Compound  Space group  Theory  Remark  Result
RbMoSO6  P312  MACE-MPA-0 (machine-learned potential)  -  C$_{44}$ 14.06 GPa; Poisson's ratio (Voigt–Reuss–Hill average) 0.318; polycrystalline longitudinal elastic wave velocity v$_{l}$ 4.643 km/s; polycrystalline shear wave velocity 2.398 km/s; Debye temperature from elastic wave velocities 324.6 K
TiVCo2P2  P-4m2  r2SCAN  without LO-TO splitting  top zone-centre optical mode 391 1/cm